First-principles data

| Compound | Symmetry | System | Method | Remark | Result |
|---|---|---|---|---|---|
| hexagonal TaNbC2 | No. 187 | - | r2SCAN+rVV10 | doubtful | average DOS within approximately ±0.4 eV of the Fermi level 0.365 states/eV per atom |
| LaPd4Al | Cmmm | neutral La interstitial, 36-atom cell | TM | - | average DOS within approximately ±0.4 eV of the Fermi level 0.460 states/eV per atom |
| hexagonal Nb2Fe3Si | No. 194 | - | DFT-r2SCAN | - | average DOS within approximately ±0.4 eV of the Fermi level 0.884 states/eV per atom; largest atomic spin magnetic moment 2.489 μ_B |
| trigonal Al5Si | No. 157 | Ge at the Si position, 1/12 substitution | DFT-PBEsol | - | average DOS within approximately ±0.4 eV of the Fermi level 0.439 states/eV per atom |
| trigonal La2Pd6B | No. 164 | - | r2SCAN+SOC | - | average DOS within approximately ±0.4 eV of the Fermi level 0.324 states/eV per atom |
| orthorhombic Sr2Au4Ga3Al | No. 21 | In at the Au position (site 3 of 3), 1/12 substitution | r2SCAN+SOC | - | average DOS within approximately ±0.4 eV of the Fermi level 0.394 states/eV per atom |
| orthorhombic ZrTi2VSi8 | No. 38 | neutral Si vacancy (next to 4 Si, 2 Ti and 2 V), 36 atoms per supercell | vdW-DF3-opt1 | - | average DOS within approximately ±0.4 eV of the Fermi level 0.338 states/eV per atom |
| cubic V3Mo5 | No. 229 | neutral Mo vacancy (next to 8 Mo), 32 atoms per supercell | r2SCAN+SOC | - | average DOS within approximately ±0.4 eV of the Fermi level 0.751 states/eV per atom |
| tetragonal NbWMo6 | No. 123 | - | DFT-HSE06 | - | average DOS within approximately ±0.4 eV of the Fermi level 0.386 states/eV per atom |
| monoclinic Ag4CuIn | No. 8 | - | vdW-DF2 | - | average DOS within approximately ±0.4 eV of the Fermi level 0.281 states/eV per atom |
| HfIrGe | Pnma | - | DFT-PBEsol | - | average DOS within approximately ±0.4 eV of the Fermi level 0.524 states/eV per atom |
| orthorhombic AuSbTe2 | No. 65 | neutral Au self-interstitial, 32 atoms per supercell | rev-vdW-DF2 | - | average DOS within approximately ±0.4 eV of the Fermi level 0.491 states/eV per atom |